GGA-PBEsol run on CaSrSn2O6 in P4/mmm, at 8 gigapascals finished: effective mass of electrons = 0.24 m₀
r²SCAN run on Nb4VSe8 in P6_3/mmc, at 2 gigapascals finished: (V − V0)/V0 = -2.560 %
r²SCAN run on paraelectric LiNbO3 (remark: doubtful) finished: effective mass of electrons = 0.62 m₀
optB88-vdW run on GaAlO3 in R-3, ordering with R-3 symmetry, 25% of pairs unlike (remark: doubtful: it includes the strain energy of another functional's geometry) finished: E − E(R3c ordering) = -0.340 meV/atom
GGA-PBEsol run on BiSb3S6, 2D sheet (remark: doubtful) finished: directional harmonic mean hole mass ⟨1/mh*⟩⁻¹ = 0.633 m₀
PBE+D3(BJ) run on Cd2HgZn3Te6 in P3m1, P3m1 order with 40% unlike pairs (remark: doubtful: it includes the strain energy of another functional's geometry) finished: energy difference ΔE with respect to the P3m1 arrangement having 20% dissimilar-atom pairs = 0.651 meV/atom
PET-OMat-S (machine-learned potential) run on Pb7SSe3Te3 in Cm finished: average volume per atom = 32.1 Å3/atom
PET-OMat-S (machine-learned potential) run on PtRh4Al5 in P4/m finished: Voigt–Reuss–Hill shear modulus = 78.08 GPa, Young's modulus E in the Hill approximation = 205.7 GPa, C11 = 295.7 GPa, C12 = 104.8 GPa, C13 = 164.7 GPa, C33 = 225.9 GPa
r²SCAN run on In4Al3P3As4 in R3m, +1% biaxial strain in (0001), no Poisson relaxation finished: computed band gap = 0.91 eV
SevenNet-l3i5 (machine-learned potential) run on Ba2SrTi3O9 in Cmmm, under biaxial strain of +1% in the (001) plane finished: average volume per atom = 13.0 Å3/atom
r2SCAN+rVV10 run on Ti2Ni in I4/mcm finished: density of states within about 0.2 eV of the Fermi energy = 1.337 states/eV per atom
PBE+rVV10L run on SnGe in Imm2, under biaxial strain of -0.5% in the (001) plane finished: computed band gap = 0.00 eV
PET-OMat-S (machine-learned potential) run on CoNi3O4 in Cmmm, +2% uniaxial strain along [001] finished: average volume per atom = 9.6 Å3/atom
r²SCAN run on InGaO3 in Cm finished: computed band gap = 1.83 eV; vs lab value: InGaO3 (β-Ga2O3 type, C2/m): band gap 3.3 eV (approximate)
GGA-PBEsol run on rocksalt SiC finished: density of states within about 0.2 eV of the Fermi energy = 0.136 states/eV per atom, energy relative to the P3m1 phase = 655.3 meV/atom
GGA-PBEsol run on dhcp Al finished: C13 = 59.43 GPa, C33 = 122.8 GPa, C44 = 27.13 GPa
AM05 run on AuCu5Sn6 in P-3m1, uniaxial strain ε = +0.75% along [0001] finished: density of states within about 0.4 eV of the Fermi energy = 0.320 states/eV per atom, energy difference ΔE with respect to the unstrained lattice = 0.486 meV/atom, uniaxial stress (tension positive) = 1.033 GPa
HSE run on CaLa3As3S in P-6m2 finished: computed band gap = 1.00 eV
PBE+D3(BJ) run on Ga4Te2SeS in P3m1, -2.4% [11-20] uniaxial strain, lateral dimensions fixed (remark: doubtful: the gap is so narrow that the bands may be crossed or inverted) finished: computed band gap = 0.05 eV
GGA-PBEsol run on TiTa in Pmm2 finished: density of states within about 0.2 eV of the Fermi energy = 1.279 states/eV per atom
PET-MAD-S 1.6 (machine-learned potential) run on In5PAs3Sb in Cm finished: enthalpy of formation = -0.33 eV atom⁻¹
GGA-PBE run on WVN2 in P-3m1 finished: enthalpy of formation = -0.67 eV atom⁻¹
HSE06@PBE run on CsH2AsO4 in P2_1/m, uniaxial strain ε = -0.5% along [100] finished: computed band gap = 5.71 eV
EAM (force field) run on MgAg2 in Immm, -1.5% uniaxial strain along [001] (remark: doubtful: it relaxed to a cell whose proportions differ from the given one's by over 8%) finished: energy difference ΔE with respect to the unstrained lattice = 0.317 meV/atom, uniaxial stress (tension positive) = -0.379 GPa